According to PBEsol+DMFT, a (100)-oriented surface of Ba1 Mn1 N3 (space group Cmcm) (4.2 Å film) has a long-time d-shell moment in the paramagnet (maximum over sites) of 1.243 Bohr magnetons, a largest unscreened (instantaneous) d-shell local moment of 2.236 Bohr magnetons and a quasiparticle mass enhancement of 2.360.